First-principles data

PBE+SOC gives CsCl-type CuZr (+1% [110] uniaxial strain) a density of states within about 0.2 eV of the Fermi level of 1.388 states/eV per atom and a mean Fermi velocity of 2.950 10⁵ m/s.
DFT-PBEsol predicts that CsCdI2Br [Pmmm] (+1.2% uniaxial strain along [010]) has a volume of 38 Å³ per atom.